Simulation summary

According to r²SCAN+D4, a sheet of GaTeSiAs [#156] (4-layer) (remark: doubtful) has an electron affinity χ of 5.22 eV. At the r²SCAN level, the Eu2H3Br (11-20) surface [#164] (slab thickness = 7.9 Å) shows an electron affinity χ of 1.55 eV.